With PBEsol on HSE06 geometries, we obtain for a substitutional Rh impurity at the Sn site (Rh_Sn) in cassiterite (tin dioxide) (charge 0, spin 1/2, about D2h symmetry, nucleus: Sn with 6 O at 2.06 to 2.07 Å, 3.18 Å from the atom with the most spin, mean of 2 alike) a Voronoi spin population of the atom of -0.001 electrons.

Calculations on an O atom (neighbours Ga at 1.84 Å (which has 4 O), Ga at 1.87 Å (4 O), Zn at 2.00 Å (4 O), In at 2.34 Å (5 O)) in amorphous In-Ga-Zn oxide (In:Ga:Zn = 1:4:1) (defect-free, quenched sample 5, 1 eV broadening, energy scale calibrated to ZnO's measured peak) with r²SCAN with a full core hole (remark: not checked against measurements; a learned potential made the glass) yield a cross section at the 1st of 2 maxima in the O K-edge NEXAFS spectrum of 1.05 Mb and an O K-edge XAS peak cross-section (peak 2 of 2) of 1.05 Mb.

Calculations on the etch step (*N)2(*NH)SiCl + HF(g) + HF(g) → (*N)(*NH)SiClF + *NH + HF(g) (HF breaking the Si-N back bond (to *N), with a second HF as the proton's relay) on β-Si3N4(0001) at surface densities of 6.0 Cl nm⁻² and 6.0 NH nm⁻² (1.50 nm² slab model) with HSE06-D3(BJ)//r²SCAN+rVV10 with a CCSD(T) cluster correction (remark: not checked against measurements) yield an energy change on co-adsorbing the two unreacted molecules (negative means bound) of -0.47 eV, a ΔE_rxn with reactants and products at infinite separation of 0.44 eV and a relative energy of the adsorbed product state (separated reactants = 0) of 0.24 eV.

With rev-vdW-DF2, we obtain for RuOF4 on NH-precovered Ru(0001) (7.9 NH/nm²) (lateral cell area: 1.02 nm²) (remark: the layer rearranges into a higher form than its reference, and a lower one may exist) a shortest bond between an Ru atom of the adsorbate and an Ru atom of the surface of 2.52 Å, a minimum adsorbate–surface F–Ru distance of 2.16 Å, a minimum adsorbate–surface O–Ru distance of 2.02 Å, a longest Ru-F bond length in the adsorbate of 2.06 Å and a Ru–O bond length in the adsorbate of 1.96 Å.

With ωB97M-V/SMD//B3LYP-D4 with no outer waters, we obtain for aqueous [CeF3(H2O)4] (distorted pentagonal bipyramidal, doublet) a smallest WBI between Ce and a bonded F atom of 0.58, a highest cerium–fluorine Wiberg bond order of 0.68, a Ce–Ow Wiberg bond index (min) of 0.18 and a max. WBI(Ce–OH2) of 0.24.

Calculations on a polar o-phase (Pca21) ZrO2 (010) film with 2 layers of metal ions and vacuum on both sides (bulk P ∥ c, clean slab) with r²SCAN+rVV10 (remark: not checked against measurements; it may have no barrier to the lower form; only metastable) yield a surface energy per unit area (mean of both faces) of 1.93 J m⁻², a ΔE vs. bulk monoclinic (P21/c) of 1648.0 meV per cation and an energy relative to the most stable structure found for this film of 311 meV per cation.

Calculations on the O atom (of those within 4 Å) whose 1s level changes most at an O vacancy (charge +2) in amorphous In-Ga-Zn-O (In:Ga:Zn = 1:2:1) with HSE06 ΔSCF on r²SCAN geometries (remark: not checked against measurements; a learned potential made the glass; without the cell's charged background, about 0.2 eV higher per unit of positive charge; some sites aren't minima in HSE06; some sites include a lasting rearrangement of the glass) yield an avg. ΔBE(O 1s) (34 sites, vs. mean O BE of the defect-free film) of 0.49 eV, an O 1s BE shift vs. the defect-free film's O mean (lowest of 34 sites) of -0.51 eV, an O 1s core-level binding energy shift relative to the O average in the defect-free film (maximum over 34 sites) of 1.49 eV, an O 1s core-level binding energy shift relative to the O average in the defect-free film, averaged over the 6 sites bonded to 2 Ga and 1 Zn of 0.59 eV, an O 1s core-level binding energy shift relative to the O average in the defect-free film, averaged over the 3 sites bonded to 2 Ga and 2 Zn of 0.77 eV and a mean shift in O 1s core-electron binding energy (ΔCEBE) across the 3 sites whose first coordination shell is 3 Ga, measured from the O average in the defect-free film of 0.86 eV.

Calculations on the reaction H2* → 2 H* on Rh(211) precovered with 2.2 hfac per nm² (1.78 nm² cell, hfac: hexafluoroacetylacetonate) with harmonic transition-state theory on optB88-vdW//rev-vdW-DF2 (remark: the same calculation in rev-vdW-DF2 missed its lab check on clean surfaces' barriers; the search may have missed a lower arrangement of the layer; any barrier to entering the layer is left out) yield a log10 of the reactive sticking probability at 300 °C, assuming no blocking by the layer of -0.2.

Calculations on a shorted capacitor of wurtzite Zn0.67Mg0.33O (0001) between Cu(111) electrodes (8 cation planes thick, ordered alloy with zigzag chains of the rarer cation, fcc Cu strained to fit the film, abrupt single-domain model) with LDA on r²SCAN+rVV10 geometries (remark: not checked against measurements; a band edge is near the Fermi level in r2SCAN+rVV10, so carriers may spill into the film) yield an out-of-plane electric field Ez inside the film (negative if antiparallel to P) of 1.5 MV/cm.

Calculations on an O atom (bonded to 1 Ga and 3 Zn at 1.86 to 2.11 Å) in amorphous In-Ga-Zn-O (In:Ga:Zn = 5:1:6) (defect-free quenched configuration #7) with r²SCAN with semicore states (remark: such values missed their lab check; a learned potential made the glass) yield a C_Q(¹⁷O) of -2.51 MHz.

With r²SCAN+rVV10//rev-vdW-DF2, we obtain for the reaction CH3CH2OH* → CH2CH2OH* + H* on Ir(111) precovered with 2.5 Me-amd per nm² (1.61 nm² cell, Me-amd: N,N'-dimethylacetamidinate) (remark: the same calculation in rev-vdW-DF2 missed its lab check on clean surfaces' barriers; any barrier to entering the layer is left out) an apparent activation barrier, referenced to the gas-phase reactant of 0.06 eV.

Calculations on a Cl atom (bonded to Hf of the surface) of reacted SiH3Cl (split into SiH3 (on O) and Cl (on Hf)) on amorphous HfO2 with 6.7 OH groups/nm² (adsorbed at a surface density of 0.84 × 10¹⁴ per cm²) with HSE06 ΔSCF on r²SCAN+rVV10 geometries (remark: its lab check passed, but had no case like this; one small patch, and a learned potential made the glass; other products may be lower) yield a Cl 2p3/2 BE (vs. E_vac of the adsorbate-free surface, one-point calibration to experiment) of 202.82 eV.